Computed values

## α-cristobalite SiO2(101) with 4.9 NH2 per nm², etch step (*O)SiF3 + HF(g) + NH3(g) → *OH + NH3(g) + SiF4(g) (HF breaking the last Si-O back bond, with NH3 as the proton's relay; once the site has reacted with 2 HF), 1.63 nm² cell
HSE06-D3(BJ)//r2SCAN+rVV10 with a ωB97M-V cluster correction results
remark: not checked against measurements; a better way to the gas may need less; the surface is metastable, as it has a lower form
combined desorption energy of the two volatile products: 1.13 eV